Calculated properties

Task: estimate the r2SCAN+SOC result for Cd substituting for In (next to 4 Ag and 8 Ti) in Ti4AgIn3 [Fmmm] (1 in 12).
Answer: DOS near EF (about ±0.4 eV) 0.963 states/eV per atom

Task: estimate the PBEsol result for Ru4OsCrV6 [#71].
Answer: DOS near EF (about ±0.4 eV) 1.104 states/eV per atom, shear modulus (VRH average) 114.6 GPa, isotropic Young's modulus in the Voigt–Reuss–Hill (VRH) scheme 302.3 GPa, frequency of the highest optical mode at Γ in the computed cell 299.4 1/cm, mixing energy relative to V6CrRu5 and V6CrOs5 in the Immm structure -3.620 meV atom⁻¹ and Poisson's ratio from the Hill-averaged bulk and shear moduli 0.319